Calculated properties

* RuCl(CO)3* dissociation into RuCl(CO)2* and CO* on Ru(0001): rev-vdW-DF2 (remark: this method missed its lab check; an earlier saddle may be higher) activation barrier from the adsorbed reactant 0.58 eV